MgSiN$_{2}$ (R$\bar{3}$m) by PBEsol (remark: doubtful) -> birefringence (extraordinary less ordinary index) -0.066
ZB InP by PBEsol+D3(BJ) -> birefringence (extraordinary less ordinary index) 0.000